monoclinic calcium zinc arsenide (Ca<sub>3</sub>Zn<sub>2</sub>As<sub>4</sub>) (C2/m), (010) facet, 8.2 Å film; GGA-PBEsol; work function 3.7 eV
tetragonal TiHfCN(110) surface (P4/mmm), 6.6 Å film; r²SCAN (remark: doubtful); work function 3.0 eV